Simulation summary

| Compound | Space group | Theory | Volume [Å^3/atom] |
|---|---|---|---|
| AuAsO4 | No. 15 | PBEsol | 15.7 |